Simulation summary

bare Mo(110), reaction C4H9S* → C4H9* + S* at a full inhibitor layer of butanethiol (bound by BuSH → C4H9S* + ½ H2; 5.9 per nm²), 1.54 nm² cell by RPBE//r2SCAN+rVV10 (remark: r2SCAN+rVV10 missed its lab check on layers' densities and losses; the products may lie far above their lowest places) → reaction energy with products adsorbed 0.48 eV
C1 Ru3 Sc1 in Pm3̄m by r2SCAN + Boltzmann transport with electron-phonon scattering (remark: this method missed its lab check) → phonon contribution to the electrical resistivity at 295 K 13.0 uOhm cm, phonon-limited electron mean free path at 295 K, calculated as ρλ divided by the phonon-limited resistivity 10.1 nm
Si–N bond cleavage by H2O, aided by H₂PO₄⁻(aq), in the Si(NHSiH₃)₂(OH)-NHSiH₃ cluster model of silicon nitride, 3 additional explicit water molecules, 1 M etchant, associative mechanism by ωB97M-V/SMD//B3LYP-D4 (remark: this method missed its lab check; ωB97M-V's Si-N barriers are far below those from measured etch rates) → in vacuo electronic energy contribution to the free energy of activation at 25 °C -13.7 kJ/mol, implicit solvation term in ΔG‡ (25 °C) 23.6 kJ/mol, contribution of the zero-point energy change to the free energy of activation at 25 °C 9.5 kJ/mol, thermal correction to ΔH‡ at 25 °C (ZPE not included) -0.5 kJ/mol, activation entropy term −TΔS‡ at 25 °C 57.0 kJ/mol
surface reaction CH₃OH_ads → CH₂OH_ads + H_ads on CoSi(100), Co/Si termination by RPBE//rev-vdW-DF2 (remark: not checked against measurements) → ΔE of reaction with adsorbates at infinite separation 0.51 eV
SiCl₃CH₃(a) → CH₃(a) + SiCl₃(a) on the Si-terminated (111) surface of TiSi₂ with the C54 structure by rev-vdW-DF2 (remark: this method missed its lab check) → activation energy from the adsorbed reactant 2.21 eV, apparent activation barrier, referenced to the gas-phase reactant 1.82 eV
trimolybdenum silicide (Mo₃Si) in Pm3̄n, freestanding 0.46-nm-thick (111)-oriented thin film, conduction along [101̄] at 300 K, 7 layers of atoms, each face ending in silicon by r²SCAN (remark: not checked against measurements) → ballistic electrical conductance per unit transverse length 1.75 G₀/nm, ballistic electrical conductance divided by cross-section area 0.296 ×10¹⁵ S/m², bulk-normalized ballistic conductance per area 0.379, relative conductivity σ/σ_bulk (constant-τ approximation, same τ for both) 0.0980
InGaZnO4 in P2/m, Se on O's site, with its cations ordered, on the O site with 2 Ga + 2 Zn neighbours at a mean 2.03 Å, net spin 1 μB at charge +1 and 0 μB at charge 0, in a metastable form at charge 0 by HISS + one-dimensional multiphonon theory with HSE06 coupling (remark: one charge is never the lowest (negative U); depends on where the coupling is taken; such values missed their lab check badly, and real capture can be far faster) → σp (direct multiphonon, 300 K, q = 0) 1.9e-17 cm²
a free-standing (210) film of 5 cation layers cut from brookite (Pbca) TiO2, indexed on a 9.2 × 5.4 × 5.1 Å cell, bare by r2SCAN on r2SCAN+rVV10 geometries (remark: not checked against measurements; these methods wrongly put other TiO2 phases below rutile) → relative energy E_rel (bulk P42/mnm rutile = 0) 180.4 meV per cation, total energy of the uncleaved crystal relative to that of bulk rutile (space group P42/mnm) -28.7 meV per cation
hydrogen interstitial (H_i) in amorphous Ga-Zn oxide with Ga:Zn = 1:2, structure 6, 156 atoms per cell by HSE06 (relaxed in HSE06) (remark: a learned potential made the glass; the activation energy is too high, to judge by measurements; a lower path may be missing) → effective long-range hopping barrier with the deepest site as energy zero, charge +1 1.36 eV
wurtzite AlN co-doped with Zn (8.33% of cation sites) and Zr (8.33% of cation sites), (0001) film, -1% epitaxial strain, one Al₄₀Zn₄Zr₄N₄₈ SQS supercell by PBEsol (remark: the same calculation in r2SCAN+rVV10 missed its lab check) → electromechanical coupling factor kt² 7.3 %
nickel monoaluminide (NiAl) in Pm3̄m, freestanding 1.29-nm-thick (100)-oriented thin film, 9 atomic layers thick, Al-terminated top and bottom, top side covered with 6.1 ordered N adatoms per nm², current in the [010] direction at 300 K by PBEsol on rescaled r2SCAN geometries (remark: not checked against measurements) → ballistic electrical conductance per unit transverse length 13.8 G₀/nm, ballistic electrical conductance divided by cross-section area 0.832 ×10¹⁵ S/m², bulk-normalized ballistic conductance per area 0.836, relative conductivity σ/σ_bulk (constant-τ approximation, same τ for both) 0.723, ballistic conductance normalised by that of the bare film for the same transport direction 0.869
a-SiO₂ with a surface OH coverage of 4.1 per nm², reaction [C2H3O2]* + MoO2Br2 → Br* + [C2H3O2]MoO2Br at a full inhibitor layer of acetic acid (bound by AcOH + OH* → C2H3O2* + H2O; 3.4 per nm²), 1.45 nm² surface unit cell by rev-vdW-DF2//r2SCAN+rVV10 (remark: not checked against measurements; one patch of a glass that a learned potential made; the by-product is still bonded; the slab has a lower form) → relative energy of the intermediate still holding the byproduct (separated reactants = 0) 0.65 eV
otherwise H-terminated Si(110), reaction SiH2Cl2(g) → SiH2Cl* + Cl* (dissociative adsorption; SiH2Cl goes to the Ge atom and Cl to the Si atom) at two bonded surface atoms (bare Si and bare Ge), surface cell area 1.25 nm² by transition-state theory on HSE06-D3(BJ)//r2SCAN+rVV10 with a CCSD(T) cluster correction (remark: r2SCAN+rVV10 missed its lab check on barriers) → log10 of the rate in s⁻¹ per unoccupied site for gas-phase reactant at 1 Torr crossing the barrier at 400 °C 1.5, log10 of the rate in s⁻¹ per unoccupied site for gas-phase reactant at 1 Torr crossing the barrier at 600 °C 1.4, log10 of the rate in s⁻¹ per unoccupied site for gas-phase reactant at 1 Torr crossing the barrier at 800 °C 1.4, log10 of the rate in s⁻¹ per unoccupied site for gas-phase reactant at 1 Torr crossing the barrier at 1000 °C 1.4, common logarithm of the rate constant in s⁻¹ for the adsorbed reactant to cross the barrier at 400 °C 9.8, common logarithm of the rate constant in s⁻¹ for the adsorbed reactant to cross the barrier at 600 °C 10.2
monoclinic gallium(III) oxide, lithium atom occupying a gallium lattice site (Li_Ga), on Ga bonded to 4 O at 1.84 Å on average, magnetization 3 μB per cell at charge +1 and 2 μB per cell at charge 0, not the lowest-energy form at charge 0 by r²SCAN (remark: the spin is unsure; from an extrapolated curve; such values missed their lab check) → reorganization energy in charge state +1, from the optimized geometry of charge state 0 0.68 eV, dimensionless Huang–Rhys coupling constant S for the defect relaxing in charge state +1 from its charge 0 geometry 15
water attack on cluster-modeled SiO₂ (Si(OSiH₃)₂F-OSiH₃) with Si-O bond rupture in aqueous solution, model with 3 extra explicit waters, reacting associatively in pure water by LC-ωPBE-D3(BJ)/SMD//B3LYP-D4 (remark: this method missed its lab check) → Gibbs free energy barrier at 25 °C (largest rise from the reactants or any preceding minimum) 61.6 kJ/mol, log10 k (Eyring, per bond, k in s⁻¹, 25 °C, pure water) 2.0
gas-phase ion-pair formation e⁻ + Zr(OMe)3 → Zr(OMe)2⁺ + OCH3⁻ + e⁻ by CCSD(T)//ωB97X-D3(BJ) (remark: not checked against measurements) → minimum energy thermochemically required for the reaction at 0 K 9.50 eV
reaction Ir(EtCp)(CO)2* + O* → Ir(CO)2* + cyclo[C(CH2CH3)(O)CHCHCHCH]* on Ir(111) by harmonic transition-state theory on rev-vdW-DF2 (remark: this method missed its lab check on barriers; the saddle is only one stage's, and another may be higher; a lower path, on which other bonds change too, may exist; a much lower path may exist; DFT didn't follow the whole path) → log10 of the forward rate constant in s⁻¹ at 200 °C, per site at unit coverages -2.6, log10 of the forward rate constant in s⁻¹ at 300 °C, per site at unit coverages 0.2, log10 of the forward rate constant in s⁻¹ at 400 °C, per site at unit coverages 2.1, log10 of the reverse reaction rate per site in s⁻¹ at unit coverages and 300 °C 1.9
H transfer from EtCp* to the Ru(101̄1) surface to form cyclo[C(CH₂CH₂)CHCHCHCH]* and H* by harmonic transition-state theory on r2SCAN+rVV10//rev-vdW-DF2 (remark: the same calculation in rev-vdW-DF2 missed its lab check on barriers) → 200 °C forward rate constant, log10(k/s⁻¹) 9.0, 300 °C forward rate constant, log10(k/s⁻¹) 9.6, 400 °C forward rate constant, log10(k/s⁻¹) 10.1, log10 of the reverse reaction rate per site in s⁻¹ at unit coverages and 300 °C 5.7
Rh(CH₂CHCH₂)(CO)₂ + CH₃CH₂I → Rh(CH₂CHCH₂)(C₂H₅)I(CO)₂ (gas phase, oxidative addition) by ωB97X-D3(BJ) → 298 K reaction entropy at 1 bar -184.6 J/(mol K), ΔZPE of reaction 7.2 kJ/mol
an isolated pair of neutral N and V atoms, lowest electronic state found, spin-unrestricted by scalar-relativistic r2SCAN → expectation value of the total spin-squared operator S² at r = 1.4 Å 2.02
the gas-phase reaction Al(N(CH3)2)2(dmap) → Al(N(CH3)2)(dmap) + N(CH3)2, dmap: 1-dimethylamino-2-propoxide by r2SCAN+rVV10//PBE0-D3(BJ) (remark: not checked against measurements) → ΔH_rxn at 298 K 364.5 kJ/mol
tungsten carbide (WC) in P6̄m2, [0001](011̄0) slip by PBEsol on r2SCAN geometries (remark: not checked against measurements) → unstable stacking energy, atoms relaxed only perpendicular to the fault plane 3088 mJ/m²
Rh in Fm-3m, Ru on Rh's site by r²SCAN (remark: not checked against measurements) → E_sol(Ru) vs. bulk Ru 0.04 eV
chromium ad-atom on a free-standing single sheet of hexagonal BN by r2SCAN+rVV10+SOC (remark: the conduction band edge is a weakly bound state; such values missed their lab check) → (1+/0) charge transition level below the CBM 4.11 eV
ordered Hf₀.₅Zr₀.₅O₂ in Pc, fluorine atom occupying an oxygen lattice site (F_O), polar orthorhombic phase, Hf and Zr in alternate (001) planes, charge 0, spin 1/2, on the O site with 1 Hf and 2 Zr at a mean 2.11 Å, about C1 symmetry, nucleus: Hf with 7 O at 2.05 to 2.25 Å, 3.25 Å from the atom with the most spin by PBEsol on HSE06 geometries → net spin within the atom's Voronoi cell 0.079 electrons
ordered Ga₀.₁₂₅Al₀.₈₇₅N in Cm, carbon atom occupying an aluminum lattice site (C_Al), chemically ordered alloy, 4b position with a first shell of 4 N at a mean radius of 1.89 Å, growth most favourable to this defect, μ − μ_element = 0 eV for C and -2.23 eV for Al by r2SCAN with HSE06 band edges (remark: not checked against measurements) → defect formation energy of the +1 charge state for EF at the valence band edge 2.10 eV, defect formation energy of the 0 charge state for EF at the valence band edge 5.78 eV, defect formation energy of the -1 charge state for EF at the valence band edge 9.92 eV, formation energy (EF = Eg/2) 4.72 eV
GaAs(110), with one OH on each top Ga and one H on each top As, etch step *Ga + *AsH2 + HF(g) → *Ga-F + AsH3(g) (HF turning AsH2 into AsH3; once the site has reacted with 1 HF), surface unit cell of 1.35 nm² by RPBE//r2SCAN+rVV10 (remark: not checked against measurements; the surface is metastable, as it has a lower form) → energy of adsorption before the reaction step (negative if bound) -0.54 eV
gas-phase dissociative electron attachment e⁻ + SnH3(SMe) → SnH3⁻ + SMe by B2GP-PLYP-D3(BJ)//ωB97X-D3(BJ) (remark: not checked against measurements) → minimum energy thermochemically required for the reaction at 0 K 1.09 eV
non-crystalline In–Ga–Zn oxide with [In]:[Ga]:[Zn] = 1:1:4, Zn atom (neighbours O at 1.88, 1.95, 1.99 and 2.00 Å; nearest metal Zn at 2.70 Å; 3.9 Å from the defect) at interstitial H (charge +1; as a hydroxyl; nearest metals Zn at 2.5 Å, In at 2.6 Å, Ga at 2.7 Å, In at 2.8 Å and Zn at 2.9 Å) by HSE06 on r2SCAN geometries (remark: such values missed their lab check; a learned potential made the glass) → C_Q (e²qQ/h) of ⁶⁷Zn -15.1 MHz, asymmetry parameter η of the electric field gradient tensor 0.35
non-crystalline In–Ga–Zn oxide with [In]:[Ga]:[Zn] = 1:4:1, O atom (bonded to 1 In and 2 Ga; 2.59 Å from the defect) at an O vacancy holding one H (charge -1; as H on metal; the missing O was bonded to 1 In and 2 Ga; nearest metals Ga at 1.4 Å, In at 1.9 Å, Ga at 2.1 Å, In at 3.4 Å and Ga at 3.5 Å) by r²SCAN (remark: such values missed their lab check; a learned potential made the glass; metals trap two of the electrons, and in HSE06 such forms are almost never as stable as charge +1) → ¹⁷O quadrupole coupling C_Q (eQV_zz/h) 5.36 MHz, asymmetry parameter η of the electric field gradient tensor 0.33
gaseous Ge(OH)(acac)⁻, doublet, anion of: (acetylacetonato)(hydroxo)germanium by ωB97X-D3(BJ) → distance from the Ge centre to the nearest ligand O atom 1.850 Å, longest Ge(center)–O(ligand) distance 1.913 Å, min ∠O-Ge-O 92 deg, widest angle at germanium between two Ge–O bonds 96 deg
lone copper adatom on suspended monolayer 1H-MoSe₂ with one Mo vacancy and its entire first Se coordination shell of six atoms also vacant by rev-vdW-DF2 on r2SCAN+rVV10 geometries (remark: the same calculation in r2SCAN+rVV10 missed its lab check; the empty opening is metastable) → −ΔE_ads at the most stable site, relative to the free atom 4.06 eV, lowest-energy-site energy with respect to an adatom on the pristine monolayer -2.84 eV